Calculations on the reaction [CH3O3S]* + HfCp(NMe2)3 → NMe2* + [CH3O3S]Hf(C5H5)(NMe2)2* (HfCp(NMe2)3 = (cyclopentadienyl)tris(dimethylamido)hafnium) at a full inhibitor layer of methanesulfonic acid (bound by MeSO3H + OH* → CH3SO3* + H2O; 4.2 per nm²), less one molecule per cell, on amorphous HfO2 with 6.7 OH per nm² (1.19 nm² cell, gas at 10 Pa) with transition-state theory on optB88-vdW//r2SCAN+rVV10 (remark: not checked against measurements; from a constrained structure, not a true saddle; one patch of a glass that a learned potential made; the product can fall back, so it assumes a further step that takes 1 s; the reference layer relaxed to a lower form; with estimated vibrations) yield a log10 of the net rate per site in s⁻¹ at 150 °C, ignoring competing reactions of -16.2, a log10 of the net rate per site in s⁻¹ at 250 °C, ignoring competing reactions of -14.5 and a log10 of the net rate per site in s⁻¹ at 350 °C, ignoring competing reactions of -14.8. Calculations on the reaction Al-O + H2O → Al-OH + H-O of one molecule with one Al-O bond in a-Zr2Al2O7 (at a representative 2.08 Å Al–O bond, attacked Al coordinated by 5 O, leaving O by 2 Al and 2 Zr at 91°, 94° and 109° to the bond) with r2SCAN on r2SCAN+rVV10 geometries (remark: the same calculation in r2SCAN+rVV10 missed its lab check on reaction energies; a learned potential made the glass; other bonds change too; the search is unsure in glasses with a metal) yield an energy of reaction from the separated gas molecule and glass, negative when energetically favored of 0.89 eV.